First-principles data

diamond (C), magnesium–beryllium defect pair (MgC–BeC), charge +1, spin 1/2, about Cs symmetry, nucleus: C with 4 C at 1.48 to 1.55 Å, 1.48 Å from the atom with the most spin, mean of 2 alike by r²SCAN on HSE06 geometries -> local spin population from Voronoi analysis -0.002 electrons
hexagonal GaN (P63mc) in which F substitutes for 1.39% of the N (dopant concentration 6.1×10²⁰ cm⁻³), periodic array of neutral dopants, undoped r2SCAN lattice, site symmetry m, no SOC by LAK on r²SCAN geometries (remark: not checked against measurements; another form is close in energy, and other methods may prefer it) -> E(lowest split CBM level, doped) − E_CBM(undoped) -1.496 eV, spectral weight of the lowest sublevel of the split CBM 14 %, ΔEC on doping, 2nd-lowest sublevel of the split edge 0.161 eV, spectral weight of the second-lowest CBM-derived level 84 %
Si substituting for Al paired with C substituting for N at the 180° domain wall on (112̄0) in wurtzite AlN, armchair IDB, pair at (0.333, 0.667, 0) and (0.333, 0.667, -0.5) of nonpolar parent cell, total charge 0, DW area 107 Å²/pair by r²SCAN+rVV10 -> shortest bond distance around Si at the energetically preferred domain-wall site 1.78 Å, AIM charge of Si (Bader partitioning) at its optimal site at the domain wall 3.09 e, shortest bond distance around C at the energetically preferred domain-wall site 1.78 Å, AIM charge of C (Bader partitioning) at its optimal site at the domain wall -3.06 e, smallest Si bond length, lower-energy domain 1.79 Å, QTAIM (Bader) net charge of Si in its favored domain 3.08 e
amorphous HfO2 on monolayer WSe2, Hf atom (bonded to 6 O at 1.99 to 2.21 Å and 1 Cl at 2.64 Å; bonded to the added Cl; 2.3 Å into the amorphous HfO2 from the interface) at an O dangling bond (backed by two Hf) with Cl in place of the O (charge 0; 0.9 Å into the amorphous HfO2 from the interface) in a stack by HSE06 on HSE06+D3(BJ) geometries (remark: one small model of the interface) -> IAO-derived net atomic charge q(Hf) in the ground state 1.49 e
dissociation of adsorbed HCOOH into adsorbed HCOO and H on CH₂CHCH₂-precovered Mo(321) (2.7 CH₂CHCH₂ per nm²), slab area 1.11 × 10⁻¹⁴ cm² per cell by harmonic transition-state theory on optB88-vdW//rev-vdW-DF2 (remark: the same calculation in rev-vdW-DF2 missed its lab check on clean surfaces' barriers) -> log10 k_fwd (s⁻¹) at 200 °C 11.3, log10 k_fwd (s⁻¹) at 300 °C 11.6, log10 k_fwd (s⁻¹) at 400 °C 11.8, log₁₀(k_−1/s⁻¹), reverse step, per site with θ = 1 for each reacting adsorbate, T = 300 °C -0.8
AlI₃(ad) → AlI₂(ad) + I(ad) on Al/Co-terminated CoAl(110) precovered with 14.3 × 10¹⁴ Al atoms/cm², slab area 0.91 × 10⁻¹⁴ cm² per cell by harmonic transition-state theory on rev-vdW-DF2 (remark: this method missed its lab check on clean surfaces' barriers; may be too fast, as any rise to the separated fragments isn't counted) -> log10 k_fwd (s⁻¹) at 200 °C 12.0, log10 k_fwd (s⁻¹) at 300 °C 12.1, log10 k_fwd (s⁻¹) at 400 °C 12.2, reactive sticking coefficient at 300 °C (log10) 0.0
MgO [Fm-3m], Cu on Mg's site, charge 0, spin 1/2, about D4h symmetry, nucleus: Mg with 6 O at 2.09 to 2.17 Å, 4.2 Å from the atom with the most spin, mean of 2 alike by HSE06 -> ²⁵Mg quadrupolar coupling constant CQ 3.69 MHz, quadrupolar asymmetry parameter ηQ 0.00, local spin population from Voronoi analysis 0.004 electrons, site-projected net spin of s character (PAW sphere) 0.001 electrons, p-orbital spin population in the atom's PAW sphere 0.001 electrons
dissociation of adsorbed SiHN(CH₃)₂ into adsorbed SiN(CH₃)₂ and H on Ni/Si-terminated NiSi(010) (b < a < c setting) by r²SCAN+rVV10//rev-vdW-DF2 (remark: not checked against measurements) -> reaction energy at infinite separation of the adsorbed species -0.06 eV